crystal & space group & system & theory & remark & result \\
\hline
FeTeS(010) surface & P2_1/c & 11.8 Å thick film & BLYP & doubtful & electron affinity χ 4.39 eV \\
Ba2Sn(010) surface & Pnma & 11.4 Å thick film & HSE03 & - & theoretical minimum direct band gap 0.346 eV \\
IrAl3 & P6_3/mmc & substitutional zinc impurity at the aluminum site (3-fold site), with 16.7% zinc & LDA & - & electronic DOS in a window of about ±0.4 eV centered on the Fermi energy 0.170 states/eV per atom \\
Zn3SSeTe(11-20) surface & P3m1 & 4.0 Å thick film & GGA-PBEsol & - & surface energy 0.28 J/m2 \\